First-principles data

Calculations on FeCoMn (Pnma) with MACE-MPA-0 (machine-learned potential) yield a V/N of 10.8 Å^3/atom.